First-principles data

Q: What does PBEsol give for intermetallic LaAu₃ (0001) (No. 194) (4.7 Å thin film)?
A: The workfunction is 4.14 eV.